Computed values

a-SiO₂ surface at a coverage of 4.1 OH/nm², band of the rock of CH3 bonded to Si (the highest in wavenumber of 3 such; 2 modes per cell) at the reacting site after the step O-H* + SiMe3(NEt2) → O-SiMe2(NEt2)* + CH4, in-plane cell area of 1.5 nm² / r2SCAN+rVV10 (remark: such values missed their lab check in r2SCAN+rVV10; one small patch, and a learned potential made the glass; the product may have lower forms) / intensity-weighted band centre (harmonic): 837 cm-1
Si(100)-(2×1), with one F on each dimer atom, etch step (*Si)2(*SiF)SnF + F2(g) → (*Si)(*SiF)SnF2 + *SiF (F2 breaking the Sn-Si back bond; Sn in place of the reacting Si atom), 1.18 nm² cell / r2SCAN+rVV10 / interatomic distance between the newly bonded Sn and F atoms in the product: 1.91 Å / interatomic distance between the newly bonded Si and F atoms in the product: 1.65 Å